{"compound": "HfO2(001) (monoclinic, clean surface)", "system": "As atom (bonded to 3 H, and to Hf of the surface) of intact adsorbed AsH3, 0.95 nm⁻² coverage", "method": "PBEsol ΔSCF on r²SCAN+rVV10 geometries", "remark": "its lab check passed, but had no case like this; the surface is metastable, as it has a lower form; its calibration, in a metal, may not carry over", "As 3d5/2 binding energy (referenced to the vacuum level of the adsorbate-free surface, calibrated to one measured line) [eV]": 48.65}
{"compound": "bare InAs(110)", "system": "surface As atom (bonded to 3 In, and to Hf of the adsorbate; 0.4 Å below the adsorbate-free surface's top heavy atom) beside the adsorbed product of the step HfCl4 → HfCl3* + Cl*, coverage 0.64 per nm²", "method": "PBEsol ΔSCF on r²SCAN+rVV10 geometries", "remark": "its lab check passed, but had no case like this; its calibration, in a metal, may not carry over; the product may have lower forms", "As 3d5/2 binding energy (referenced to the vacuum level of the adsorbate-free surface, calibrated to one measured line) [eV]": 45.66}
{"compound": "ZrO2(-111) (monoclinic, clean surface)", "system": "As atom (bonded to 3 H, and to Zr of the surface) of intact adsorbed AsH3, 0.75 nm⁻² coverage", "method": "HSE06 ΔSCF on r²SCAN+rVV10 geometries", "remark": "its lab check passed, but had no case like this; its calibration, in a metal, may not carry over", "As 3d5/2 binding energy (referenced to the vacuum level of the adsorbate-free surface, calibrated to one measured line) [eV]": 48.47}
{"compound": "GaAs(110) (clean surface)", "system": "surface As atom (bonded to H and 3 Ga; 0.4 Å below the adsorbate-free surface's top heavy atom) beside the adsorbed product of the step H2S → SH* + H* (H2S dissociates at a bond to H), 0.74 nm⁻² coverage", "method": "r²SCAN ΔSCF on r²SCAN+rVV10 geometries", "remark": "its lab check passed, but had no case like this; its calibration, in a metal, may not carry over; the product may have lower forms", "As 3d5/2 binding energy (referenced to the vacuum level of the adsorbate-free surface, calibrated to one measured line) [eV]": 46.32}